DFT results

beryllium dihydroxide (P31), element: O / r2SCAN, initial state alone / mean initial-state estimate of the O 1s binding energy 526.30 eV / range of the initial-state estimates of O 1s over the sites 0.39 eV